DFT results

r²SCAN+U predicts that Y3CrO6 [R-3, rhombohedral] has an n-type DOS effective mass of 5.5 m_e, a conduction band effective density of states N_c at 300 K of 3.2e+20 cm⁻³, an energy difference from the first conduction band to the next with the same spin of 0.00 eV, an E_CBM(opposite spin) − E_CBM of 0.55 eV, an effective hole mass of 6.6 m_e and a hole DOS effective mass of 7.7 m_e.